Computed values

When Fe3Cu2Co2 (C2/m) is calculated with GGA-PBEsol, the ⟨d⟩ from the Fe site to its 12 NNs is 2.502 Å.